First-principles data

When AlI$_{3}$* on Al/Sc-terminated Al$_{3}$Sc(111) is calculated with detailed balance with unit sticking on r²SCAN+rVV10//rev-vdW-DF2 (remark: the same calculation in rev-vdW-DF2 missed its lab check on binding energies), the log10 of the desorption rate constant in s⁻¹ at 200 °C is -9.5, the log10 of the desorption rate constant in s⁻¹ at 300 °C is -5.0 and the log10 of the desorption rate constant in s⁻¹ at 400 °C is -1.8.
We ran ωB97M-V//ωB97X-D3(BJ) on the reaction CHCl(g) + e⁻ → CH⁻(g) + Cl(g) (remark: not checked against measurements; a ground state's spin is unsure) and found that its reaction threshold energy from thermochemistry at 0 K is 2.86 eV.
When an N atom (bonded to C and N, and to Ru of the surface) of intact adsorbed 1,2,4-triazole on O-precovered Ru(0001) (0.25 ML, hcp sites, 2×2) (adsorbed at an areal density of 0.99/nm²) is calculated with PBEsol ΔSCF on r²SCAN+rVV10 geometries (remark: not checked against measurements), the core-level N 1s binding-energy shift (relative to N bonded to C and N in gaseous triazole, after adding the adsorbate-free surface's work function) is -0.45 eV.
We ran rev-vdW-DF2//r²SCAN+rVV10 on the reaction N-H* + HfCp(NMe2)3 → N-Hf(C5H5)(NMe2)2* + HNMe2 (HfCp(NMe2)3 = (cyclopentadienyl)tris(dimethylamido)hafnium) at a full inhibitor layer of hexafluoroacetylacetone (enol) (bound by Hhfac + NH2* → C5HO2F6* + NH3; 1.7 per nm²) on amorphous Si$_{3}$N$_{4}$ with 4.3×10¹⁴ cm⁻² NH$_{2}$ and 4.3×10¹⁴ cm⁻² NH (in-plane cell area 1.16 nm²) (remark: not checked against measurements; a spectator ligand has slipped on or left its metal; its edge-sharing tetrahedra may be unusually reactive; one patch of a glass that a learned potential made; the slab has a lower form) and found that its reaction energy before product desorption, relative to the separated reactants is 1.66 eV.
When N_O in amorphous In-Ga-Zn-O (In:Ga:Zn = 4:1:1) (3-fold O site, pre-defect bonds to In of 2.08/2.12/2.13 Å) is calculated with HSE06 (remark: a learned potential made the glass; not checked against measurements, and a related check on crystals missed; a single hole may be bound too weakly; one site in one model), the (+/0) thermodynamic transition level below the conduction band edge is 0.64 eV, the (0/-) thermodynamic transition level below the conduction band edge is -0.47 eV, the (+/0) thermodynamic transition level above the valence band edge is 1.47 eV and the (0/-) thermodynamic transition level above the valence band edge is 2.59 eV.
When [Ga(C$_{5}$H$_{5}$N)(H$_{2}$O)$_{5}$]³⁺ in aqueous solution (octahedral, singlet, ligand bound by 1 ring N; ligand, in any protonation state: pyridine) is calculated with ωB97M-V/SMD//B3LYP-D4 with 12 explicit outer waters, the net intrinsic atomic orbital charge of the outer-sphere water molecules is 0.89 e.
We ran r²SCAN+rVV10 on Ir(111), with a quarter layer of O in fcc hollows (2×2), after adsorbing 15.7 Cl per nm² (1.02 nm² slab cell) (remark: a rebuilt layer, which a real surface needn't reach) and found that its number of cleaved back bonds in the supercell is 29.
We ran HSE06 ΔSCF on r²SCAN+rVV10 geometries on a surface Ga atom (bonded to 4 O, and to N of the adsorbate; 2.0 Å below the adsorbate-free surface's top heavy atom) beside intact adsorbed Sn(NMe2)4 on bare a-InGaZnO$_{4}$ (adsorbed at an areal density of 0.86/nm²) (remark: its lab check passed, but had no case like this; one small patch, and a learned potential made the glass) and found that its binding energy offset of the gallium 2p3/2 photoemission peak from the substrate's own peak is 0.18 eV.
We ran ωB97M-V/SMD//B3LYP-D4 with 12 explicit outer waters and a learned potential's vibrations on the aqueous conversion of [MoO2(H2PO4)2(OH)(H2O)]⁻ (octahedral, singlet, ligand bound by 2 phosphoryl O, protonated at phosphoryl O ×4) to [MoO2(HPO4)(H2PO4)(H2O)]⁻ (octahedral, singlet, ligand bound by 3 phosphoryl O, protonated at phosphoryl O ×3) (balanced by liquid water; ligand, in any protonation state: phosphate) (remark: not checked against measurements; unsure by about 10 kJ/mol) and found that its standard Gibbs energy change (ΔG°, 25 °C) is 9.0 kJ mol⁻¹.
When single Zn adatom on a free-standing pristine 1H-MoS$_{2}$ monolayer is calculated with RPBE on r²SCAN+rVV10 geometries (remark: the same calculation in r2SCAN+rVV10 missed its lab check), the adsorption energy at the most stable site, relative to the isolated atom (positive = bound) is -0.15 eV and the ΔE$_{TS}$ for atom permeation, referenced to the gas-phase atom is 6.22 eV.
When interstitial H in amorphous In-Ga-O with an In/Ga atomic ratio of 1/5 (structure 7, 180 atoms per cell) is calculated with HISS + transition-state theory with r²SCAN prefactors (remark: a learned potential made the glass; the activation energy is too high, to judge by measurements), the activation energy E$_{a}$ for diffusion of the defect with charge +1 between 100 and 400 °C is 1.53 eV and the log10 D$_{0}$ (cm²/s), q = +1, 100–400 °C is -0.7.
When Ge$_{\mathrm{Se}}$ in As$_{2}$Se$_{3}$ in C2/m, #12 (4i site, CN = 3 (As), mean d = 2.64 Å) is calculated with DD-RSH-CAM, the nearest-neighbour Ge–As distance, charge state 0 is 2.52 angstrom, the germanium displacement from the lattice site in the 0 charge state is 0.69 angstrom, the nearest-neighbour Ge–As distance, charge state -2 is 2.53 angstrom and the germanium displacement from the lattice site in the -2 charge state is 0.18 angstrom.
When a (001)-oriented ferroelectric PbTiO$_{3}$ film (P4mm) sandwiched between short-circuited ruthenium-terminated RuAl(001) electrodes (film: 17 cation layers, termination: PbO, electrodes: RuAl (CsCl prototype) strained to the film, model: abrupt single-domain) is calculated with PBEsol on r²SCAN+rVV10 geometries (remark: not checked against measurements; the electrode is strained by up to 8.0%), the out-of-plane electric field E$_{z}$ inside the film (negative if antiparallel to P) is 0.4 MV/cm.
We ran HSE06 on the S$_{\mathrm{O}}$–Va$_{\mathrm{O}}$ center in alpha-quartz O$_{2}$Si (total magnetization (μB): 0 for q = 0, 1 for q = -1) (remark: the same atoms are lower as another defect; such values missed their lab check) and found that its structural relaxation energy of the q = 0 state from the atomic positions of the q = -1 state is 1.75 eV, its S$_{HR}$ in charge state 0, from the geometry of charge state -1 is 58, its ħΩ (charge 0, 0/-1 configuration coordinate) is 26 meV, its ħΩ (charge -1, 0/-1 configuration coordinate) is 27 meV and its full width at half maximum of the emission band at 0 K for hole capture at charge -1 is 0.64 eV.
When the reaction Al(acac)(CH3)* → Al(CH3)* + acac* on Ni(111) (acac: acetylacetonate) is calculated with rev-vdW-DF2 (remark: this method missed its lab check), the activation energy from the adsorbed reactant is 1.08 eV.
We ran r²SCAN + Boltzmann transport with a constant mean free path on 1T-NiTe$_{2}$ in P$\bar{3}$m1, #164 (geometry optimized at the r²SCAN level) (remark: this method missed its lab check; without dispersion, so weakly bound layers or chains may lie too far apart; a component's sign depends on the scattering that is assumed) and found that its ordinary low-field Hall coefficient R$_{H}$ for B ∥ a at 295 K (negative for electrons) is -2.73 ×10⁻¹⁰ m³/C, its 295 K low-field ordinary Hall coefficient (B along c, electrons negative, holes positive) is -2.56 ×10⁻¹⁰ m³/C and its ordinary R$_{H}$ at 295 K (low-field limit, directional average, negative if electron-like) is -2.67 ×10⁻¹⁰ m³/C.
When a C atom (bonded to H and 2 C; one of 3 alike) of intact adsorbed MgCp2 on Si(100)-(2×1), with one NH2 and one H on each dimer, and every NH2 on the same side of the row (coverage 0.85 per nm²) is calculated with r²SCAN ΔSCF on r²SCAN+rVV10 geometries (remark: not checked against measurements; partly dissociated, with a bond stretched by over 18%), the C 1s XPS chemical shift vs. C bonded to H, 2 C and Mg in gaseous Cp2Mg is -2.84 eV, the initial-state part of the C 1s shift (relative to C bonded to H, 2 C and Mg in gaseous MgCp2) is -1.38 eV and the final-state (screening) part of the C 1s shift (relative to C bonded to H, 2 C and Mg in gaseous MgCp2) is -1.46 eV.
We ran RPBE on off-center substitutional N at the Si site in LuSi in Cmcm, #63 (remark: not checked against measurements) and found that its formation energy relative to the most stable N site in the extreme Lu-rich limit, where a native defect has zero formation energy is 0.00 eV, its formation energy relative to the most stable N site in the extreme Si-rich limit, where a native defect has zero formation energy is 2.36 eV and its defect formation energy relative to the lowest-energy N site, with chemical potentials halfway between their extremes is 0.82 eV.
We ran r2SCAN on an O atom (bonded to 4 Zn; 2.58 Å from the defect) at an O vacancy holding one H (charge +1; as H on metal; the missing O was bonded to 1 In and 3 Zn; nearest metals Zn at 1.9 Å, In at 2.1 Å, Zn at 2.3 Å, Zn at 2.8 Å and Zn at 3.2 Å) in amorphous In-Zn oxide (In:Zn = 1:3) (remark: not checked against measurements; a learned potential made the glass; without the cell's charged background, about 0.2 eV higher per unit of positive charge; with the core hole its sign may differ) and found that its O 1s XPS binding energy shift (initial-state approximation) referenced to the mean of all O sites in the defect-free film is 0.48 eV and its defect-induced initial-state shift in the O 1s binding energy of the same atom is 0.30 eV.
When a C atom (bonded to H, O and 2 C; one of 4 alike) of intact adsorbed Hf(OiPr)4 on hydroxylated α-Al$_{2}$O$_{3}$(0001) surface with 15.3 bridging OH groups per nm² (adsorbed at an areal density of 0.73/nm²) is calculated with r²SCAN+rVV10, the C–H bond length is 1.10 angstrom, the C–O bond length is 1.42 angstrom, the C-C bond distance is 1.52 angstrom and the height h above the top non-H atom of the adsorbate-free slab is 3.0 angstrom.
When the breaking of the Ge-O bond in GeH$_{3}$-OH with HF$_{2}$⁻ as the aqueous etching species (with 3 extra explicit water molecules and 1 M etchant, via an associative route) is calculated with DLPNO-CCSD(T)/CBS//B3LYP-D4 plus ωB97M-V/SMD solvation (remark: this method missed its lab check; no saddle was found, so a constrained structure stands in for it), the ΔG‡(TS1) vs. separated reactants (Ge–F formation + H transfer, 25 °C) is 57.8 kJ mol⁻¹ and the ΔG$_{TS2}$ relative to the free reactants (Ge-O breaking, T = 25 °C) is 32.1 kJ mol⁻¹.
We ran PBEsol on nickel at the coincidence-lattice interface of ruthenium (0001) with the titanium-terminated (111) face of TiN (Γ = 1/1.01 atoms/nm², 16:13 interface supercell, twisted by 13.9°, TiN lattice strained 0.3% and 0.3%) (remark: not checked against measurements; an idealized interface, with no sites tried inside the TiN) and found that its energy change on moving the solute from a substitutional site in bulk Ru to the most stable segregation site is -0.59 eV.
When a freestanding ZrO$_{2}$ membrane with (011) faces and 8 cation layers, derived from the polar oIII polymorph (Pca2_1) (c-axis polarization, 3 HF added to each side of the slab, in-plane cell area 38 Å²) is calculated with r²SCAN+rVV10 (remark: not checked against measurements), the vertical distance from cation layer 1 to cation layer 2, counted from the surface with positive bound charge is 1.675 angstrom, the vertical distance from cation layer 2 to cation layer 3, counted from the surface with positive bound charge is 1.834 angstrom, the vertical distance from cation layer 3 to cation layer 4, counted from the surface with positive bound charge is 1.805 angstrom, the vertical distance from cation layer 4 to cation layer 5, counted from the surface with positive bound charge is 1.821 angstrom, the vertical distance from cation layer 5 to cation layer 6, counted from the surface with positive bound charge is 1.788 angstrom and the vertical distance from cation layer 6 to cation layer 7, counted from the surface with positive bound charge is 1.809 angstrom.
We ran harmonic transition-state theory on optB88-vdW//rev-vdW-DF2 on NH$_{3}$* dissociation to NH$_{2}$* + H* over Si-terminated TiSi(210) (lattice constants b < c < a) (remark: the same calculation in rev-vdW-DF2 missed its lab check on barriers) and found that its log10(k$_{f}$/s⁻¹) at 200 °C is 0.8, its log10(k$_{f}$/s⁻¹) at 300 °C is 2.9, its log10(k$_{f}$/s⁻¹) at 400 °C is 4.3, its log10 of the backward rate constant in site⁻¹ s⁻¹ at 300 °C and unit coverages is 5.1 and its log10 of the probability of reaction per surface impingement from the gas at 300 °C is -2.6.